First-principles data

formula & space group & system & functional & remark & result \\
\hline
β-Si$_{3}$N$_{4}$(10-10) surface with 4.5 NH$_{2}$ groups and 4.5 NH groups per nm² & - & etch step (*N)2SiF2 + HF(g) → (*N)SiF3 + *NH (HF breaking the Si-N back bond; once the site has reacted with 1 HF), in-plane cell area of 1.32 nm² & r2SCAN+rVV10 & - & Δμ$_{z}$ per cell (surface with adsorbed products − initial surface, z pointing out of the surface) -0.06 e Å \\
GeSe (amorphous) & - & reaction Ge-Ge + H2S → Ge-SH + H-Ge of one molecule with one Ge-Ge bond, at one 2.5 Å bond picked for a low product and as typical, with the attacked Ge bonded to 3 Se and 1 Ge, and the leaving Ge to 4 Ge at angles of 82°, 107° and 112° to the bond & rev-vdW-DF2 on r2SCAN+rVV10 geometries & the same calculation in r2SCAN+rVV10 missed its lab check on reaction energies; a learned potential made the glass & net reaction energy E$_{rxn}$ (reference: molecule in vacuum and empty glass matrix, negative values favorable) 0.49 eV \\
Ni(CH$_{2}$CHCH)* → Ni* + CH$_{2}$CHCH* step on aluminum-terminated NiAl(100) & - & - & r2SCAN+rVV10//rev-vdW-DF2 & this method puts whole depositions too far uphill & ΔE$_{r}$ (each adsorbed species calculated separately) 0.32 eV \\
diamond(100)-(2×1), with one H on each dimer atom, after replacing 15.8 H per nm² by F & - & reaction H(surface) + 1/2 F2(g) → F(surface) + 1/2 H2(g), cell area 1.01 nm² & r2SCAN+rVV10 & this method missed its lab check on metals & avg. reaction energy, zero to current coverage -1.81 eV \\
bare Pt(111) & - & band of the Mo-O stretch of O bonded to Mo and Pt (one mode per cell) at the reacting site after the step MoO2Cl2 → MoO2Cl* + Cl*, 1.1 nm² cell & r2SCAN+rVV10 & the product may have lower forms & average bond length for the stretching mode 1.768 angstrom; interatomic force constant along the bond axis, from the Cartesian Hessian 30.6 eV/Å² \\
amorphous 4:2:3 indium-gallium-zinc oxide & - & O atom (of those within 4 Å) whose 1s level changes most at interstitial H (charge -1) & HSE06 on r2SCAN geometries & such values missed their lab check; a learned potential made the glass; some sites include a lasting rearrangement of the glass; most sites probably have a lower form & ¹⁷O C_Q magnitude (mean of 24 sites) 3.61 MHz; smallest absolute ¹⁷O NQCC (C_Q) of 24 oxygen sites 1.36 MHz; max abs(C_Q) of ¹⁷O over 24 sites 5.91 MHz; site-to-site variation in the absolute ¹⁷O quadrupole coupling constant C_Q (1σ, 24 sites) 1.36 MHz \\
a bilayer of H-MoSTe (Te-Mo-S from the bottom) on H-MoSTe (S-Mo-Te from the bottom) midway between AbA BcB and AbA CaC stacking & - & sites lettered from the bottom, anions in capitals & r2SCAN+rVV10 & not checked against measurements & relative energy with respect to AbA BcB stacking 12.48 meV per unit cell; interlayer gap Δz between the interfacial atomic planes 3.831 angstrom \\
Si-terminated C49-TiSi$_{2}$(021) slab with O in a subsurface interstitial position & - & axes a < c < b, 1.2 O atoms/nm², most stable site up to 2.37 Å deep & rev-vdW-DF2 & this method missed its lab check on pure metals; the real surface would probably be partly covered by its own adatoms; metastable, as a structure with a displaced host atom lies lower & O incorporation energy referenced to gaseous H$_{2}$O minus H$_{2}$ (negative means exothermic) 0.86 eV; ΔE vs. O(ads) 2.22 eV \\
wurtzite GaN & P63mc & Al on Ga's site next to Cd on Ga's site, charge 0, spin 1/2, about Cs symmetry, nucleus: Ga with 4 N at 1.94 to 1.95 Å, 1.95 Å from the atom with the most spin & HSE06 & - & nuclear quadrupole coupling constant (NQCC) of gallium-69 13.9 MHz; nuclear quadrupole coupling asymmetry η 0.07; site spin magnetisation (Voronoi-cell integration) -0.004 electrons; integrated s spin density inside the atomic PAW sphere -0.005 electrons; atomic p spin population ρ$_{p}$ (PAW sphere) -0.009 electrons; N$_{d}$↑ − N$_{d}$↓ in the atom's PAW sphere 0.009 electrons \\
dissociation of gaseous SbH$_{2}$(NiPr$_{2}$) into SbH$_{2}$ and NiPr$_{2}$ & - & - & ωB97M-V//ωB97X-D3(BJ) & not checked against measurements & bond dissociation energy (BDE) at 0 K 1.96 eV \\
zinc-blende GaAs & F-43m & molybdenum interstitial defect, global-minimum configuration found for each charge state & r2SCAN & - & principal value of the isotropic elastic dipole tensor, P, for q = 0 (positive = expansive) 3.6 eV \\
SiH$_{2}$I$_{2}$/PtSi(011) (b < a < c setting, Si-terminated) with 15.8 Si/nm² preadsorbed & - & A = 1.58 nm² & optB88-vdW//rev-vdW-DF2 & the same calculation in rev-vdW-DF2 missed its lab check on clean surfaces; the search may have missed a lower arrangement of the layer & adsorption energy, with more negative values meaning stronger binding -0.74 eV \\
H/Ru(0001) (1 ML, fcc hollow) & - & Hf atom (in a molecule with no bond to the surface; bonded to 4 I) of intact adsorbed HfI4, at a coverage of 0.99/nm² & r2SCAN ΔSCF on r2SCAN+rVV10 geometries & its lab check passed, but had no case like this; its calibration, in a metal, may not carry over; a charge-transfer final state, so the main line may lie higher; less sure for a transition metal in a compound & Hf 4f7/2 core-level binding energy (CLBE, Fermi-level reference, aligned to one measured peak) 16.58 eV \\
near-interface C_Si defect in SiO$_{2}$/4H-SiC(1-100) & - & in 4H-SiC at 1.3 Å from interface 2, a (3C, 1O)-coordinated site & TASK & one site in one model; one charge is only metastable; the same calculation in HSE06 missed its lab check & (+1/0) charge transition level above the VBM of 4H-SiC -0.50 eV; (0/-1) charge transition level above the VBM of 4H-SiC 3.66 eV; (0/-2) charge transition level above the VBM of 4H-SiC 3.24 eV \\
reaction Ta(NH3)(Cp)* → Ta(NH2)(Cp)* + H* on N-terminated ε-TaN(10-11) & - & - & harmonic transition-state theory on optB88-vdW//rev-vdW-DF2 & the same calculation in rev-vdW-DF2 missed its lab check on barriers; the barrier may be far too high, as the path may not begin at the reactant's lowest pose & decadic logarithm of the forward rate coefficient in s⁻¹ at 200 °C 7.6; decadic logarithm of the forward rate coefficient in s⁻¹ at 300 °C 8.8; decadic logarithm of the forward rate coefficient in s⁻¹ at 400 °C 9.6; common logarithm of the rate constant of the back reaction in s⁻¹ per site, at 300 °C and unit coverages -6.0 \\
O vacancy near the amorphous ZrO$_{2}$/amorphous SiO$_{2}$ interface & - & distance to interface 2 = 1.4 Å, in a-SiO$_{2}$, nearest neighbors 2 × Si, 1 × Zr & HISS & one site in one model; not converged with the cell's size; the same calculation in HSE06 missed its lab check & Fermi level above the amorphous ZrO$_{2}$ VBM at which charge states 0 and -1 have equal formation energy 5.78 eV \\